Computed values

Calculations on the reaction ScI<sub>3</sub>* + AlI<sub>2</sub>* → AlI<sub>3</sub>* + ScI<sub>2</sub>* on the Al/Sc-terminated Al<sub>3</sub>Sc(111) surface with r2SCAN+rVV10//rev-vdW-DF2 (remark: the same calculation in rev-vdW-DF2 missed its lab check; the barrier may be too low, as DFT didn't follow the whole path; a lower minimum lies just before the saddle; the top lies below the separated reactants or products) yield an activation barrier from the separately adsorbed reactants of 0.45 eV.
Calculations on NiPdTe (space group Pnma) (r2SCAN structure, axes b < c < a) with PBEsol yield a ballistic conductance per area (across the (001) plane) of 0.429 ×10¹⁵ S/m², a ballistic conductance per area (across the (100) plane) of 0.387 ×10¹⁵ S/m², a ballistic conductance per area (across the (010) plane) of 0.560 ×10¹⁵ S/m², a ballistic conductance per area (across the (110) plane) of 0.521 ×10¹⁵ S/m², a ballistic conductance per area (across the (101) plane) of 0.413 ×10¹⁵ S/m² and a ballistic conductance per area (across the (011) plane) of 0.521 ×10¹⁵ S/m².
With RPBE on rescaled r2SCAN geometries, we obtain for an isolated 3.08 nm thick (100) slab of Ag (space group Fm-3m, No. 225) ([011] transport, 15 ML slab, 300 K) (remark: not checked against measurements) a ballistic conductance per width of 33.9 G₀/nm, a ballistic conductance per cross-sectional area of 0.832 ×10¹⁵ S/m², a ratio to the bulk's ballistic conductance per area of 0.960 and a ratio to the bulk's conductivity (at the same constant relaxation time) of 0.916.
With r2SCAN, we obtain for nitrogen substituting for oxygen in amorphous indium gallium zinc oxide (In:Ga:Zn = 10:1:1) (charge -1, as a nitride ion, with N bonded to In at 2.11 Å, In at 2.13 Å, In at 2.16 Å, In at 2.38 Å) (remark: a learned potential made the glass) a highest harmonic wavenumber of the defect's atoms, with the host held of 631 cm-1 and a Bader charge of that N of -1.50 e.
Calculations on subsurface interstitial N under the Ir(111) surface (the most weakly bound atom of an adsorbed layer of 10.3 N atoms/nm² (6 per cell), with the others left on the surface, most stable site 2.15 to 4.3 Å deep) with rev-vdW-DF2 yield a vibrational frequency of N in the fixed host (lowest of three modes) of 688 cm⁻¹, a vibrational frequency of N in the fixed host (middle of three modes) of 698 cm⁻¹ and a vibrational frequency of N in the fixed host (highest of three modes) of 767 cm⁻¹.
With r2SCAN+rVV10, we obtain for one Ag atom on suspended single-layer 1H-MoSe<sub>2</sub> with two adjacent Se2 double vacancies, each an empty column (at the saddle point for penetration through the sheet) a distance from the sheet's mid-plane of 2.96 Å, a Bader charge of Ag of 0.39 e, a Hirshfeld moment of Ag of 0.00 μB, a net spin moment of 1 μB, a shortest Ag-Se distance of 2.48 Å and a shortest Ag-Mo distance of 2.94 Å.
With rev-vdW-DF2//r2SCAN+rVV10, we obtain for CF2 adsorbed on Si(110), with one H on each top Si atom (coverage 0.80 per nm², intact) (remark: not checked against measurements; at best metastable, as a reacted form is lower in r2SCAN+rVV10; a bond of the surface opens) an adsorption energy (negative if bound) of -0.30 eV.
With ωB97X-D3(BJ), we obtain for the gas-phase reaction RuO4 + Si(OH)2(OSiH3)2 → RuO3(OSi(OH)(OSiH3)2)(OH) (second reactant: a molecular model of a geminal silanol; surface modeled: silica) (remark: a species has a lower, rearranged form) a Hirshfeld charge on the Ru in the product of 1.07 e.
Calculations on an unsupported (110) nanosheet comprising 4 cationic layers of orthorhombic Pca21-HfO<sub>2</sub> (c as the polar axis, unpassivated) with one-shot HSE06 on r2SCAN+rVV10 orbitals and geometries (remark: this method missed its lab check; the k-mesh can miss a band edge) yield an ionisation energy (from the bulk band edge, mean of both faces) of 7.00 eV.
Calculations on the 8-cation-layer α-Al<sub>2</sub>O<sub>3</sub>(0001) slab (corundum, R-3c) in vacuum (reference cell for hkl: 4.8 × 4.8 × 13.0 Å, adsorbate loading per face: 1 NH<sub>3</sub> per 20 Å²) with r2SCAN+rVV10 (remark: not checked against measurements; sensitive to the arrangement of H; the k-mesh can miss a band edge) yield an electron affinity (from the bulk band edge, mean of both faces) of -4.34 eV.
Calculations on the elementary step CHC* + * → C2* + H* on Mo<sub>5</sub>Si<sub>3</sub>(110) with Si termination with rev-vdW-DF2 (remark: this method missed its lab check; the barrier may be far too high, as the path may not begin at the reactant's lowest pose) yield an activation barrier from the adsorbed reactant of 1.62 eV.
Calculations on monoclinic (P21/c) ZrO<sub>2</sub> with Al on 6.25% and Ce on 3.12% of cation sites and compensating vacancies on 1.56% of O sites (relaxed lattice parameters and positions (zero stress), one Zr<sub>29</sub>Al<sub>2</sub>CeO<sub>63</sub> SQS, no configurational averaging) with HSE06 (remark: not checked against measurements) yield a shortest edge of the pseudocubic cell of 5.147 Å, a middle edge of the pseudocubic cell of 5.176 Å and a longest edge of the pseudocubic cell of 5.307 Å.